DFT results

When Al0.5Ga0.5Sb (alloy, F-43m) is measured, the Knoop hardness is 335 kgf/mm² (polycrystal). Within r2SCAN+D4, GaAlSb2 (P3m1) is found to have an elastic stiffness constant C33 of 124.3 GPa, an elastic stiffness constant C44 of 26.50 GPa, a ν (Hill average) of 0.256, a H_V (empirical estimate) of 4.953 GPa, a polycrystalline longitudinal elastic wave velocity v_l of 4.524 km/s and a transverse acoustic velocity v_T in polycrystalline form of 2.589 km/s.
Within MACE-MPA-0 (machine-learned potential), In2Al2P3Bi (Pm) is found to have an atomic volume of 25.9 A^3/atom.
Within GFN1-xTB (tight binding), Ge3C5 (P-43m) is found to have a H_V (empirical estimate) of 21.51 GPa, a polycrystalline longitudinal elastic wave velocity v_l of 8.526 km/s, a transverse acoustic velocity v_T in polycrystalline form of 5.057 km/s and a Debye temperature from elastic wave velocities of 764.9 K.
Experimentally, unstrained ScN (Fm-3m) has a band gap of 0.9 eV. Within revPBE+D3(BJ)-ATM, h-scandium mononitride (-1% uniaxial deformation along [0001]) is found to have a theoretical E_g of 0.44 eV.